| Formula | Symmetry | Functional | Remark | Result |
|---|---|---|---|---|
| MnCo5Ga2 | I4/mmm | DFT (PBEsol) | without LO-TO splitting | highest phonon wavenumber at q = 0 (without LO–TO splitting) 285 cm-1 |
| Mn2Pd3Au6 | C2/m | WC | - | density of states within about 0.4 eV of the Fermi energy 0.380 states/eV per atom; spin polarization ratio near the Fermi energy -23.33 %; largest on-site spin moment 4.137 Bohr magnetons |